- MgY$_2$Ag (space group Fm-3m): PBEsol C44 32.93 GPa, Poisson's ratio from the Hill-averaged bulk and shear moduli 0.326, isotropic aggregate V$_P$ 4.064 km s⁻¹, speed of sound (shear waves, polycrystal) 2.065 km s⁻¹, Debye temperature from elastic constants 237.0 K
- beta-cristobalite SiO$_2$ (space group I-42d): PET-OMAD-S (machine-learned potential) C44 23.91 GPa, highest Γ-point phonon frequency of the simulation cell 1092 cm^-1, Poisson's ratio from the Hill-averaged bulk and shear moduli 0.042, isotropic aggregate V$_P$ 5.330 km s⁻¹, speed of sound (shear waves, polycrystal) 3.687 km s⁻¹, Debye temperature from elastic constants 481.2 K; vs measured: SiO2 (amorphous): Poisson's ratio = 0.17 (glass), transverse speed of sound = 3.76 km/s; SiO2 (amorphous, fused quartz): longitudinal speed of sound = 5968 m/s, or 5.968 km/s; SiO2 (quartz, P3121): Debye temperature = 560 K (single crystal, low-temperature limit)
- Ag$_4$CuAl$_5$ (space group P-6m2): MACE-MPA-0 (machine-learned potential) C44 26.51 GPa, Poisson's ratio from the Hill-averaged bulk and shear moduli 0.344, isotropic aggregate V$_P$ 4.260 km s⁻¹, speed of sound (shear waves, polycrystal) 2.078 km s⁻¹, Debye temperature from elastic constants 274.8 K
- In2GaSbAs2 (space group I-4m2): PET-MAD-S 1.6 (machine-learned potential) C44 35.17 GPa, Poisson's ratio from the Hill-averaged bulk and shear moduli 0.281, calculated Vickers hardness (empirical relation) 4.090 GPa, isotropic aggregate V$_P$ 4.002 km s⁻¹, speed of sound (shear waves, polycrystal) 2.209 km s⁻¹, Debye temperature from elastic constants 240.0 K
- ordered GaP$_{0.5}$As$_{0.25}$Sb$_{0.25}$ (space group P3m1): optB88-vdW C44 31.10 GPa, Poisson's ratio from the Hill-averaged bulk and shear moduli 0.247, calculated Vickers hardness (empirical relation) 5.562 GPa, isotropic aggregate V$_P$ 4.884 km s⁻¹, speed of sound (shear waves, polycrystal) 2.832 km s⁻¹, Debye temperature from elastic constants 323.1 K
- LiScNiPb (space group F-43m): rVV10 C44 61.28 GPa, Poisson's ratio from the Hill-averaged bulk and shear moduli 0.250, isotropic aggregate V$_P$ 4.282 km s⁻¹, speed of sound (shear waves, polycrystal) 2.474 km s⁻¹, Debye temperature from elastic constants 318.7 K
- CaMgPd$_2$Ge$_2$ (space group P-3m1): PET-OMAD-S (machine-learned potential) C44 29.77 GPa, Poisson's ratio from the Hill-averaged bulk and shear moduli 0.293, isotropic aggregate V$_P$ 4.569 km s⁻¹, speed of sound (shear waves, polycrystal) 2.471 km s⁻¹, Debye temperature from elastic constants 310.8 K
- NiAg$_2$Sn$_2$ (space group P-6m2): PET-OMat-S (machine-learned potential) C44 30.10 GPa, Poisson's ratio from the Hill-averaged bulk and shear moduli 0.327, isotropic aggregate V$_P$ 3.838 km s⁻¹, speed of sound (shear waves, polycrystal) 1.945 km s⁻¹, Debye temperature from elastic constants 240.8 K
- TaPd$_6$Al (space group P4/mmm): MACE-MPA-0 (machine-learned potential) C44 108.2 GPa, Poisson's ratio from the Hill-averaged bulk and shear moduli 0.304, isotropic aggregate V$_P$ 5.204 km s⁻¹, speed of sound (shear waves, polycrystal) 2.759 km s⁻¹, Debye temperature from elastic constants 370.0 K
- In$_4$GaAlP$_6$ (space group P3m1): GFN1-xTB (tight binding) C44 22.39 GPa, Poisson's ratio from the Hill-averaged bulk and shear moduli 0.320, calculated Vickers hardness (empirical relation) 4.300 GPa, isotropic aggregate V$_P$ 5.088 km s⁻¹, speed of sound (shear waves, polycrystal) 2.620 km s⁻¹, Debye temperature from elastic constants 299.7 K
- Co$_5$Al$_3$ (space group Im-3m): HSE06 C44 131.8 GPa, largest local spin magnetic moment μ$_{spin}$ 2.290 μ_B, Poisson's ratio from the Hill-averaged bulk and shear moduli 0.104, isotropic aggregate V$_P$ 5.322 km s⁻¹, speed of sound (shear waves, polycrystal) 3.537 km s⁻¹, Debye temperature from elastic constants 503.9 K
- Ca$_3$Zn$_3$BiAs$_2$H$_3$ (space group R3): PET-OMat-S (machine-learned potential) C44 29.15 GPa, Poisson's ratio from the Hill-averaged bulk and shear moduli 0.259, isotropic aggregate V$_P$ 4.036 km s⁻¹, speed of sound (shear waves, polycrystal) 2.301 km s⁻¹, Debye temperature from elastic constants 287.0 K
- Mg$_2$PtPd (space group P4/mmm): PET-OMat-S (machine-learned potential) C44 69.87 GPa, Poisson's ratio from the Hill-averaged bulk and shear moduli 0.294, isotropic aggregate V$_P$ 4.422 km s⁻¹, speed of sound (shear waves, polycrystal) 2.390 km s⁻¹, Debye temperature from elastic constants 315.3 K
- TiNb$_2$N (space group P4/nmm): PET-OMat-S (machine-learned potential) C44 36.96 GPa, Poisson's ratio from the Hill-averaged bulk and shear moduli 0.385, isotropic aggregate V$_P$ 5.961 km s⁻¹, speed of sound (shear waves, polycrystal) 2.574 km s⁻¹, Debye temperature from elastic constants 356.4 K
- In2B2NSb3 (space group P3m1): PET-OMAD-S (machine-learned potential) C44 4.75 GPa, Poisson's ratio from the Hill-averaged bulk and shear moduli 0.369
- Mg$_2$LaCuP$_3$ (space group P6$_3$/mmc): PET-MAD-S 1.6 (machine-learned potential) C44 16.83 GPa, Poisson's ratio from the Hill-averaged bulk and shear moduli 0.317, isotropic aggregate V$_P$ 5.224 km s⁻¹, speed of sound (shear waves, polycrystal) 2.707 km s⁻¹, Debye temperature from elastic constants 321.5 K